Computed values

reaction Ru(acac)3* + O* → Ru(acac)2* + CH3C(O)2CHC(CH3)O* on Ru(10-11), acac: acetylacetonate; harmonic transition-state theory on RPBE//rev-vdW-DF2 (remark: close to its periodic image, so may depend on the cell's size; the barrier may be far too high, as the path may not begin at the reactant's lowest pose; only an estimate, as no saddle converged); lg(k_f/s⁻¹) at 200 °C, site-normalised, unit coverages: -10.2; lg(k_f/s⁻¹) at 300 °C, site-normalised, unit coverages: -5.9; lg(k_f/s⁻¹) at 400 °C, site-normalised, unit coverages: -2.8; log10 of the backward rate constant in site⁻¹ s⁻¹ at 300 °C and unit coverages: -0.8
the reaction Mo(CH3)* → Mo* + CH3* on Mo(321); harmonic transition-state theory on optB88-vdW//rev-vdW-DF2 (remark: the same calculation in rev-vdW-DF2 missed its lab check on barriers; no saddle, as the path falls straight to the products); log10(k_f/s⁻¹) at 200 °C: 12.4; log10(k_f/s⁻¹) at 300 °C: 12.5; log10(k_f/s⁻¹) at 400 °C: 12.5; log10 of the backward rate constant in site⁻¹ s⁻¹ at 300 °C and unit coverages: 10.4
the reaction RhO(CH2CHCHCH2)* → RhO* + CH2CHCHCH2* on Rh(111); harmonic transition-state theory on rev-vdW-DF2 (remark: this method missed its lab check on barriers; close to its periodic image, so may depend on the cell's size); log10(k_f/s⁻¹) at 200 °C: 7.0; log10(k_f/s⁻¹) at 300 °C: 8.0; log10(k_f/s⁻¹) at 400 °C: 8.6; log10 of the backward rate constant in site⁻¹ s⁻¹ at 300 °C and unit coverages: 10.2
SiCl(CH₃)₂(a) → Si(CH₃)₂(a) + Cl(a) on the Ir(111) facet; harmonic transition-state theory on optB88-vdW//rev-vdW-DF2 (remark: the same calculation in rev-vdW-DF2 missed its lab check on barriers); log10(k_f/s⁻¹) at 200 °C: 7.7; log10(k_f/s⁻¹) at 300 °C: 8.6; log10(k_f/s⁻¹) at 400 °C: 9.2; log10 of the backward rate constant in site⁻¹ s⁻¹ at 300 °C and unit coverages: 7.8